Simulation summary

1. Se2S [C2], 600 K: r²SCAN+rVV10 κL,a 0.47 W/mK, κ_lat (b axis) 0.38 W/mK, phonon thermal conductivity parallel to c 1.9 W/mK